[rev-vdW-DF2] CH2OH adsorbed on CO-precovered Mo(110) with 12.5 CO per nm², slab cell with a surface area of 1.12 nm²: closest C(ads)–Mo(surf) contact = 2.33 Å, closest H(ads)–Mo(surf) contact = 2.04 Å, closest O(ads)–Mo(surf) contact = 2.21 Å, longest C–H bond in the adsorbed species = 1.12 Å, C–O bond length in the adsorbate = 1.45 Å, O–H bond length in the adsorbate = 0.99 Å